InPt9TiHf (I4/mmm); SevenNet-0 (machine-learned potential); volume: 16 Å³ per atom
Cs2MgSiTeSe3 (Cm); AK13; mean electron effective mass: 1.02 electron masses
ZnCuAs (P63mc); hybrid DFT (HSE06) (remark: doubtful: it includes the strain energy of another functional's geometry); formation energy: -0.2 eV per atom
BaCa3Se4 (Cmmm); MACE-MPA-0 (machine-learned potential); shear modulus (Hill average): 28.13 GPa; Young's modulus (Hill average): 69.56 GPa; Poisson's ratio (Hill average): 0.236; longitudinal speed of sound in a polycrystal: 4.487 km/s; transverse speed of sound in a polycrystal: 2.637 km/s; elastic Debye temperature: 281.9 K
V4W (R-3m), at 3 GPa; DFT (r2SCAN); change in volume: -1.344 %
Al3Rh2Ru (P-3m1), with the lattice vectors of RuNi2Al3; LDA (VWN); density of states within about 0.2 eV of the Fermi level: 0.179 states/eV per atom
ordered Hf0.25Ti0.75O2 (Cm), under biaxial strain of +2% in the (001) plane; DFT (r2SCAN); volume: 12 Å³ per atom
TaVIr2 (P4/mmm), P4/mmm order with 0% unlike pairs; r2SCAN+rVV10; density of states within about 0.4 eV of the Fermi level: 0.824 states/eV per atom